| Crystal | Space group | Method | Result |
|---|---|---|---|
| tetragonal LiCoAs | P4/nmm | MS2 | theoretical band gap 0.00 eV |
| monoclinic Fe3CoS2Se2 | Pm | DFT (PBEsol) | a 5.119 angstrom; cell parameter along the b axis 3.295 angstrom; unit-cell edge length c 6.275 angstrom; D_calc 7.134 g cm⁻³; avg. NN distance rNN 2.196 angstrom; lattice angle β of the conventional cell 99.50 deg |